Computed values

crystal & space group & theory & mean density of states in a window of roughly ±0.4 eV centred on E$_{F}$ [states/eV per atom] \\
\hline
Mo & Im-3m & DFT-HSE06 & 0.441 \\